Calculations on F1 Rh1 S1 [P3m1, no. 156] with r²SCAN+rVV10 yield an exfoliation energy of 26.1 meV/Å², an exfoliation energy of 81 meV/atom, a layer step in vacuum level of 1.33 eV and a layer thickness between outermost nuclei of 2.35 Å.
With r²SCAN+rVV10, we obtain for Nb1 Ni1 Te5 [Cmcm, no. 63] an exfoliation energy of 23.3 meV/Å², an exfoliation energy of 93 meV/atom, a layer states at Fermi level of 0.26 per eV per atom, a layer work function of 4.92 eV and a layer thickness between outermost nuclei of 4.45 Å.
Calculations on IrBr$_{3}$ (iridium tribromide) [C2/m, no. 12] with r²SCAN+rVV10 yield an exfoliation energy of 15.1 meV/Å², an exfoliation energy of 66 meV/atom and a layer ionisation energy of 6.06 eV.
Calculations on Ge2 Ir1 Se2 Te2 [C2/m, no. 12] with r²SCAN+rVV10 yield an exfoliation energy of 30.7 meV/Å², an exfoliation energy of 95 meV/atom, a layer states at Fermi level of 0.64 per eV per atom, a layer work function of 5.70 eV and a layer thickness between outermost nuclei of 6.25 Å.
Calculations on Al2 Te5 [Cmc2$_{1}$, no. 36] with r²SCAN+rVV10 yield an exfoliation energy of 16.5 meV/Å², an exfoliation energy of 79 meV/atom and a layer ionisation energy of 5.16 eV.
Calculations on TiSe2 [P-3m1] with r²SCAN+rVV10 yield an exfoliation energy of 21.8 meV/Å², an exfoliation energy of 79 meV/atom, a layer states at Fermi level of 0.21 per eV per atom, a layer band overlap of 0.23 eV and a layer work function of 5.46 eV.
Calculations on Bi1 Sb2 Te4 [R$\bar{3}$m, no. 166] with r²SCAN+rVV10 yield an exfoliation energy of 22.5 meV/Å², an exfoliation energy of 57 meV/atom, a layer states at Fermi level of 0.65 per eV per atom, a layer work function of 4.28 eV and a layer thickness between outermost nuclei of 10.64 Å.
Calculations on YZrTe4 [P2/m] with r²SCAN+rVV10 yield an exfoliation energy of 22.2 meV/Å², an exfoliation energy of 109 meV/atom, a layer states at Fermi level of 0.38 per eV per atom, a layer work function of 5.91 eV and a layer thickness between outermost nuclei of 3.72 Å.
Calculations on C$_{6}$H$_{4}$Cl$_{2}$N$_{2}$NiO [P2/c, no. 13] with r²SCAN+rVV10 yield an exfoliation energy of 22.6 meV/Å², an exfoliation energy of 29 meV/atom, a layer ionisation energy of 4.51 eV and a layer electron affinity of 3.46 eV.
Calculations on PtO$_{2}$ (platinic oxide) [P$\bar{3}$m1, no. 164] with r²SCAN+rVV10 yield an exfoliation energy of 30.0 meV/Å², an exfoliation energy of 84 meV/atom and a layer ionisation energy of 7.29 eV.
Calculations on VPS4 [C2/m] with r²SCAN+rVV10 yield an exfoliation energy of 20.4 meV/Å², an exfoliation energy of 66 meV/atom, a layer ionisation energy of 5.97 eV and a layer electron affinity of 5.62 eV.
Calculations on Gd1 P1 S3 Se1 [P2$_{1}$/m, no. 11] with r²SCAN+rVV10 yield an exfoliation energy of 15.5 meV/Å², an exfoliation energy of 54 meV/atom, a layer ionisation energy of 6.57 eV, a layer electron affinity of 4.25 eV and a layer thickness between outermost nuclei of 5.34 Å.